At the r²SCAN level, the BaTm₂O₄ (130) surface (Cmcm, No. 63) shows a surface energy of 0.8 J/m2.
According to r2SCAN+rVV10, the wurtzite BeTe (101̄0) surface has a surface energy of 0.5 J/m2.
According to r²SCAN, the WAl₂C₃ (001) surface (Cmc2₁, No. 36) (remark: may be polar) has a surface energy of 2.3 J/m2.
At the r²SCAN level, the CaIrSi (110) surface (P2₁3, No. 198) shows a surface energy of 1.1 J/m2.
At the r2SCAN+rVV10 level, the Zn₃AsTe₂ (301) surface (Imm2, No. 44) shows a surface energy of 0.4 J/m2.
At the r2SCAN+rVV10 level, the Zr₁₅Ag₂Hg₂Sb (111) surface (P4₂/m, No. 84) shows a surface energy of 2.0 J/m2.
At the r²SCAN level, the C54 TiSi₂ (311) surface shows a surface energy of 1.8 J/m2.
At the r²SCAN level, the Mg₁₁BeSnSi₁₁As₂₄ (122̄) surface (P1, No. 1) shows a surface energy of 0.7 J/m2.